{"formula": "hydroxylated α-Al₂O₃ (0001) facet with bridge-bonded OH at a surface concentration of 15.3/nm²", "case": "Al atom (in C4H10AlO3; bonded to 2 C and O, and to 2 O of the surface) of the adsorbed product of the step O-AlEt2* + O3 → O-AlEt(CH2CH2-OOOH)* (earlier: AlEt3 monomer binds at O-H and loses Et as C2H6), surface concentration Γ = 0.73 nm⁻²", "xc": "PBEsol ΔSCF on r2SCAN+rVV10 geometries", "remark": "its lab check passed, but had no case like this; the product may have lower forms", "Al 2p3/2 chemical shift referenced to the substrate's own Al 2p3/2 line [eV]": -0.22}
{"formula": "amorphous form of In₂O₃", "case": "H atom (neighbours In at 1.94 Å (which has 5 O), In at 2.08 Å (5 O); nearest O at 2.66 and 2.67 Å) at interstitial H (charge -1; as H on metal; nearest metals In at 1.9 Å, In at 2.1 Å, In at 2.9 Å, In at 3.3 Å and In at 3.4 Å)", "xc": "HSE06 on r2SCAN geometries", "remark": "such values missed their lab check, which had only other elements; a learned potential made the glass; usually not the lowest form at this charge", "²H C_Q [MHz]": 0.052, "EFG tensor asymmetry": 0.09}
{"formula": "interstitial B at the coincidence interface of Al3Sc(111) with Si-terminated 3C-SiC(111)", "case": "Γ = 1/1.16 atoms/nm², 4:13 interface supercell, twisted by 13.9°, SiC lattice strained 4.1% and 4.1%", "xc": "PBEsol", "remark": "not checked against measurements; an idealized interface, with no sites tried inside the SiC", "ΔE_seg for the preferred segregation site, vs an interstitial site in bulk Al₃Sc (<0 = bound) [eV]": -0.80}
{"formula": "substitutional S replacing the dangling-bond N of the Ga3 back-bonded site near a SiO₂–polar GaN interface", "case": "in the GaN, 1.1 Å away from interface 2 with SiO₂, nitrogen face (0001̄)", "xc": "r2SCAN", "remark": "one site in one model; shallow levels aren't counted", "charge state stable throughout the band gap of GaN [e]": 0.00}
{"formula": "CH₃CCH₂N(CH₃)CH₃* → N(CH₃)₂* + CH₃CCH₂* on Al-terminated Ni₂Al₃(101̄1)", "xc": "rev-vdW-DF2", "remark": "not checked against measurements", "reaction energy with each species adsorbed separately [eV]": -0.58}
{"formula": "gaseous BF", "case": "name: boron monofluoride", "xc": "binary-encounter-Bethe (BEB) theory on G0W0 levels//ωB97X-D3(BJ)", "remark": "not checked against measurements", "position of the maximum in the electron ionisation cross-section [eV]": 88}
{"formula": "monoclinic HfO2", "sg": "P21/c", "case": "S on O's site next to Ti on Hf's site, charge +1, spin 1/2, on the O site with 3 Hf at a mean 2.08 Å, about C1 symmetry, nucleus: Hf with 6 O at 2.07 to 2.19 Å and 1 S at 2.49 Å, 2.49 Å from the atom with the most spin", "xc": "DD-PBE0 on HSE06 geometries", "remark": "this charge is never the stable one; the isotropic part lacks core polarization", "A_iso(¹⁷⁷Hf) [MHz]": -11.4, "¹⁷⁷Hf dipolar HFC A_dip (A∥ = A_iso + 2A_dip) [MHz]": -0.68}
{"formula": "α-cristobalite SiO2(101) with 4.9 single silanols per nm²", "case": "reaction Ta-O-H* + InMe3 → Ta-O-InMe2* + CH4 (next cycle's ligand exchange; following O-H* + TaCl5 → O-TaCl4* + HCl and then O-TaCl4* + H2O → O-TaCl3(OH)* + HCl and then O-TaCl3(OH)* + H2O → O-TaCl2(OH)2* + HCl and then O-TaCl2(OH)2* + H2O → O-TaCl(OH)3* + HCl and then O-TaCl(OH)3* + H2O → O-Ta(OH)4* + HCl; the grafted Ta is bonded to one O and one OH of the surface), 1.63 nm² cell", "xc": "transition-state theory on RPBE//r2SCAN+rVV10", "remark": "r2SCAN+rVV10 missed its lab check on barriers", "base-10 logarithm of the forward reaction rate (s⁻¹ per vacant site) for the gaseous reactant at 1 Torr and 400 °C": -4.9}